First-principles data

* amorphous Al0.5Ca0.41Si0.09O1.03N0.21: r2SCAN with HSE06's shift (remark: a learned potential made the glass) calculated band gap energy by the Tauc method 4.64 eV, optical constant n at 633 nm 1.777
* amorphous HfO2–WO3–BaO (50 mol% HfO2, 27 mol% WO3, 23 mol% BaO): r2SCAN with HSE06's shift (remark: a learned potential made the glass) calculated band gap energy by the Tauc method 4.50 eV, optical constant n at 633 nm 1.947
* amorphous Al0.55Hf0.45O0.83N0.6: r2SCAN with HSE06's shift (remark: a learned potential made the glass) calculated band gap energy by the Tauc method 3.79 eV, optical constant n at 633 nm 2.152
* amorphous In5Si21Te52Se22 (at.%): r2SCAN with HSE06's shift (remark: a learned potential made the glass; this method failed a lab check: Tauc gap, between like materials) calculated band gap energy by the Tauc method 1.10 eV
* amorphous Si44Te38Se18: r2SCAN with HSE06's shift (remark: a learned potential made the glass; this method failed a lab check: Tauc gap, between like materials) calculated band gap energy by the Tauc method 1.37 eV
* amorphous Si0.79Ba0.11Mg0.1O0.65N0.76: r2SCAN with HSE06's shift (remark: a learned potential made the glass) calculated band gap energy by the Tauc method 5.00 eV, optical constant n at 633 nm 1.812
* amorphous HfO2–Y2O3–Sc2O3 (68.4 mol% HfO2, 21.7 mol% Y2O3, 9.9 mol% Sc2O3): r2SCAN with HSE06's shift (remark: a learned potential made the glass) calculated band gap energy by the Tauc method 5.48 eV, optical constant n at 633 nm 2.059
* amorphous Si50S30Se20: r2SCAN with HSE06's shift (remark: a learned potential made the glass; this method failed a lab check: Tauc gap, between like materials) calculated band gap energy by the Tauc method 2.07 eV